Formula; Symmetry; Method; Result
potassium cerium neptunium sulfide K2Ce2NpS6; C2/m, monoclinic; r2SCAN+rVV10; "nearest-neighbour Np–S distance 2.71 Å; nearest-neighbour Ce–S distance 2.83 Å; nearest-neighbour K–S distance 3.21 Å"
Pb4Hf2Sb2O13; Imm2, orthorhombic; DFT-r2SCAN; "nearest-neighbour Sb–O distance 1.97 Å; nearest-neighbour Hf–O distance 2.04 Å; nearest-neighbour Pb–O distance 2.30 Å"
CaY3Co intermetallic; C2/m, monoclinic; DFT-r2SCAN; "nearest-neighbour Y–Co distance 2.74 Å; nearest-neighbour Ca–Y distance 3.61 Å"
C10H2F6; P21/c; r2SCAN+rVV10; "nearest-neighbour C–H distance 1.08 Å; nearest-neighbour C–F distance 1.33 Å; distance between nearest carbon atoms 1.36 Å"
scandium rhodium germanide ScRh2Ge2; I4/mmm, tetragonal; DFT-r2SCAN; "nearest-neighbour Rh–Ge distance 2.42 Å; nearest-neighbour Sc–Ge distance 3.10 Å"
titanium vanadium boride TiV2B4; Immm, orthorhombic; DFT-r2SCAN; "distance between nearest boron atoms 1.76 Å; nearest-neighbour V–B distance 2.24 Å; nearest-neighbour Ti–B distance 2.33 Å"
calcium gold silicide Ca4Au5Si2; P2/m, monoclinic; DFT-r2SCAN; "distance between nearest silicon atoms 2.30 Å; nearest-neighbour Au–Si distance 2.48 Å; distance between nearest gold atoms 2.80 Å; nearest-neighbour Ca–Au distance 3.05 Å"
Li2YBiS4; P2/m; DFT-r2SCAN; "nearest-neighbour Li–S distance 2.71 Å; nearest-neighbour Y–S distance 2.75 Å; nearest-neighbour Bi–S distance 2.80 Å"
C13H9AuCl3N; P-1, triclinic; r2SCAN+rVV10; "nearest-neighbour H–C distance 1.08 Å; nearest-neighbour N–C distance 1.36 Å; distance between nearest carbon atoms 1.37 Å; nearest-neighbour N–Au distance 2.07 Å; nearest-neighbour Au–Cl distance 2.28 Å"
Pd5Au2Bi intermetallic; I4/mmm, tetragonal; DFT-r2SCAN; "nearest-neighbour Pd–Au distance 2.81 Å; nearest-neighbour Pd–Bi distance 2.85 Å; distance between nearest palladium atoms 2.85 Å"
HoGa3 intermetallic; Pm-3m, cubic; DFT-r2SCAN; nearest-neighbour Ho–Ga distance 2.98 Å
CrFeRh14; P4/mmm; DFT-r2SCAN; "nearest-neighbour Cr–Rh distance 2.67 Å; nearest-neighbour Fe–Rh distance 2.67 Å; distance between nearest rhodium atoms 2.67 Å"
radium vanadium nitride Ra4VN4; P-1, triclinic; r2SCAN+rVV10; "nearest-neighbour V–N distance 1.81 Å; nearest-neighbour Ra–N distance 2.68 Å"
La4Sb3As; Cmmm; r2SCAN+rVV10; "nearest-neighbour La–As distance 3.16 Å; nearest-neighbour La–Sb distance 3.22 Å"
barium indium gallium nitride Ba2InGaN; P21/m, monoclinic; r2SCAN+rVV10; "nearest-neighbour Ga–N distance 1.88 Å; nearest-neighbour Ba–N distance 2.70 Å; nearest-neighbour In–Ga distance 2.70 Å"
Ti2PtZn intermetallic; I4/mmm, tetragonal; DFT-r2SCAN; "nearest-neighbour Ti–Pt distance 2.79 Å; nearest-neighbour Ti–Zn distance 2.79 Å"